Simulation summary

Calculations on F-43m ZnSe containing 3.4×10²⁰ cm⁻³ of P_Se defects (1.56% of Se sites) (periodic dopants in the neutral charge state, lattice vectors of the r2SCAN-relaxed undoped host, spin-orbit effects omitted) with r2SCAN (remark: the same calculation in HSE06 missed its lab check) yield a theoretical Δ(E_C − E_V) on doping for the host-like band edges of -0.053 eV. With TASK on r²SCAN geometries, we obtain for InGaZnO4 in the R3m structure with 11.1% Ce occupancy of the Zn positions (dopant density 1.4×10²¹ cm⁻³) (crystal with separate Ga and Zn layers, neutral dopants in a periodic supercell, undoped r2SCAN lattice parameters, without SOC) (remark: the same calculation in HSE06 missed its lab check) a theoretical Δ(E_C − E_V) on doping for the host-like band edges of 0.181 eV. With LAK on r²SCAN geometries, we obtain for F-43m GaSb containing 5.5×10²⁰ cm⁻³ of B_Ga defects (3.12% of Ga sites) (neutral dopants in a periodic supercell, lattice constants fixed at the undoped r2SCAN+rVV10 values, without SOC) (remark: the same calculation in HSE06 missed its lab check; other states lie between the host-like edges) a theoretical Δ(E_C − E_V) on doping for the host-like band edges of -0.079 eV. With LAK on r²SCAN geometries, we obtain for MgZnO2 (Pmc21) with Mo replacing 6.25% of the Mg atoms, i.e. 1.3×10²¹ Mo atoms per cm³ (ordered alloy, periodic array of neutral dopants, at the undoped r2SCAN lattice, site symmetry 1, no spin-orbit coupling) (remark: the same calculation in HSE06 missed its lab check; another form is close in energy, and other methods may prefer it) a theoretical Δ(E_C − E_V) on doping for the host-like band edges of 0.076 eV. Calculations on heavily silicon-doped BP (F-43m, 1.3×10²¹ dopant atoms/cm³ on 3.12% of the boron sites) (periodic dopants in the neutral charge state, lattice vectors of the r2SCAN-relaxed undoped host, spin-orbit effects omitted) with r2SCAN (remark: the same calculation in HSE06 missed its lab check) yield a theoretical Δ(E_C − E_V) on doping for the host-like band edges of -0.071 eV. Calculations on heavily silicon-doped GaP (F-43m, 1.5×10²¹ dopant atoms/cm³ on 6.25% of the phosphorus sites) (periodic dopants in the neutral charge state, lattice vectors of the r2SCAN-relaxed undoped host, spin-orbit effects omitted) with TASK on r²SCAN geometries (remark: the same calculation in HSE06 missed its lab check) yield a theoretical Δ(E_C − E_V) on doping for the host-like band edges of -0.221 eV. With HSE06 on r²SCAN geometries, we obtain for InGaZnO4 in the R3m structure with 11.1% V occupancy of the In positions (dopant density 1.4×10²¹ cm⁻³) (crystalline, Ga and Zn in distinct layers, ordered neutral dopants, lattice constants fixed at pristine r2SCAN values, dopant site symmetry m, SOC neglected) (remark: not checked against measurements; another form is close in energy, and other methods may prefer it; the relaxation didn't fully converge; other states lie between the host-like edges) a theoretical Δ(E_C − E_V) on doping for the host-like band edges of 0.101 eV and a theoretical E_g between filled and empty bands (doped supercell, sampled k-points) of 1.963 eV. Calculations on heavily beryllium-doped AlAs (F-43m, 1.4×10²¹ dopant atoms/cm³ on 6.25% of the aluminum sites) (periodic dopants in the neutral charge state, lattice vectors of the r2SCAN-relaxed undoped host, spin-orbit effects omitted) with r2SCAN (remark: the same calculation in HSE06 missed its lab check) yield a theoretical Δ(E_C − E_V) on doping for the host-like band edges of -0.017 eV. Calculations on Zn2SnO4 (P4122) doped to 1.5×10²¹ cm⁻³ with W on the Zn sublattice (6.25% of sites) (periodic neutral impurity centers of point group 2, first coordination shell of 6 O, pristine r2SCAN lattice vectors, non-SOC calculation) with r2SCAN (remark: the same calculation in HSE06 missed its lab check) yield a theoretical Δ(E_C − E_V) on doping for the host-like band edges of 0.034 eV. With r2SCAN, we obtain for cubic SrTiO3 (Pm-3m) with Sn/(Sn+Ti) = 3.7% (6.2×10²⁰ cm⁻³) (periodic dopants in the neutral charge state, lattice vectors of the r2SCAN-relaxed undoped host, spin-orbit effects omitted) (remark: the same calculation in HSE06 missed its lab check; forms that distort the whole host were lower) a theoretical Δ(E_C − E_V) on doping for the host-like band edges of 0.042 eV. With HSE06 on r²SCAN geometries, we obtain for hydrogen-doped TiO2 in the anatase (I41/amd) structure (H on 3.12% of O sites, 1.8×10²¹ H atoms per cm³) (periodic dopants in the neutral charge state, lattice vectors of the r2SCAN-relaxed undoped host, spin-orbit effects omitted) (remark: this method missed its lab check) a theoretical Δ(E_C − E_V) on doping for the host-like band edges of 0.027 eV.